compound & case & functional & remark & peak cross-section of the O K-edge absorption (1st of 3 peaks) [Mb] & peak cross-section of the O K-edge absorption (2nd of 3 peaks) [Mb] & peak cross-section of the O K-edge absorption (3rd of 3 peaks) [Mb] \\
\hline
low-density amorphous InGaZnO4 (4.75 g/cm³) & O atom (neighbours Zn at 1.87 Å (which has 4 O), Zn at 1.99 Å (4 O), Zn at 2.06 Å (5 O), In at 2.24 Å (5 O)), defect-free, quenched sample 3, 1 eV broadening, energy scale calibrated to ZnO's measured peak & r2SCAN with a full core hole & not checked against measurements; a learned potential made the glass & 1.03 & 0.61 & 0.58 \\